Computed values

We ran HSE06 ΔSCF on r2SCAN+rVV10 geometries on a surface O atom (bonded to Si, and to Hf of the adsorbate; 0.3 Å below the adsorbate-free surface's top heavy atom) beside the adsorbed product of the step O-HfCl3* + HCOOH → O-HfCl2(O2CH)* + HCl (earlier: HfCl4 binds at O-H and loses Cl as HCl) on α-cristobalite SiO2(101) with 4.9 single silanols per nm² (coverage 0.61 per nm²) (remark: its lab check passed, but had no case like this; the product may have lower forms) and found that its O 1s binding energy (referenced to the vacuum level of the adsorbate-free surface, calibrated to one measured line) is 537.15 eV and its XPS chemical shift of O 1s from the substrate component is -0.80 eV. When a surface O atom (bonded to 2 H and Hf; donating an H bond to Br, donating an H bond to O; 0.1 Å below the adsorbate-free surface's top heavy atom) beside reacted HBr (split into Br (with no bond to the surface) and H (on O)) on amorphous HfO2 with a surface OH density of 6.7 nm⁻² (0.84 nm⁻² coverage) is calculated with HSE06 ΔSCF on r2SCAN+rVV10 geometries (remark: its lab check passed, but had no case like this; one small patch, and a learned potential made the glass; other products may be lower), the O 1s binding energy (referenced to the vacuum level of the adsorbate-free surface, calibrated to one measured line) is 537.50 eV and the XPS chemical shift of O 1s from the substrate component is 3.15 eV. When a surface O atom (bonded to H and 2 Al; donating an H bond to O; 2.5 Å below the adsorbate-free surface's top heavy atom) beside intact adsorbed GaCl3 on amorphous Al2O3 with a surface OH density of 7.2 nm⁻² (0.90 nm⁻² coverage) is calculated with r2SCAN ΔSCF on r2SCAN+rVV10 geometries (remark: its lab check passed, but had no case like this; one small patch, and a learned potential made the glass; the surface is metastable, as it has a lower form; a bond of the surface opens), the O 1s binding energy (referenced to the vacuum level of the adsorbate-free surface, calibrated to one measured line) is 537.99 eV, the XPS chemical shift of O 1s from the substrate component is 1.96 eV, the initial-state contribution to the O 1s core-level shift relative to the substrate peak is 1.38 eV and the relaxation contribution to the O 1s chemical shift with respect to the substrate peak is 0.58 eV.